Calculated properties

| crystal | space group | case | functional | result |
|---|---|---|---|---|
| NdRuAsO | P4/nmm | (100) surface, 4.0 Å film | PBEsol+SOC | work function 4.24 eV |
| HgMnO3 | R-3 | - | r2SCAN meta-GGA | largest spin moment on one atom 2.614 μB |
| Heusler ScPd2Al | - | - | BLYP | density of states within about 0.2 eV of the Fermi level 0.494 states/eV per atom; mean Fermi velocity 6.129 10⁵ m/s |
| Zn4Al3 (0001) surface | P6_3/m | slab thickness = 9.2 Å | HLE17 | work function 4.53 eV |